First-principles data

1. Ge(001)-(2×1):H, reaction Ge2H6(g) + H* → GeH3* + GeH4(g) (exchange with a surface group; the molecule's Ge atom gives one of its own H atoms to the leaving group, and takes the surface's) at a surface Sn atom next to Ge, 2.56 nm² cell: r2SCAN+rVV10 TS distance between the Ge and Sn atoms that become bonded 4.58 angstrom, distance between Ge and H at the transition state, the shorter of two bonds the reaction forms 2.08 angstrom, TS bond distance Ge-H, longer of the two bonds formed in the reaction 3.19 angstrom, d(Ge–Ge) at the TS (bond cleaved) 2.67 angstrom, d(Ge–H) at the TS (bond cleaved) 1.58 angstrom, d(Sn–H) at the TS (bond cleaved) 1.72 angstrom